Calculations on Sr₄ZnSi₃ (space group Pmm2) with r2SCAN yield a ρλ along the worst axis of 813 ×10⁻¹⁶ Ω m². With r2SCAN, we obtain for TaIrZn (space group Cmcm) an imaginary part of the dielectric constant due to interband transitions at 3 eV of 18 and an imaginary part of the dielectric constant due to interband transitions at 5 eV of 12.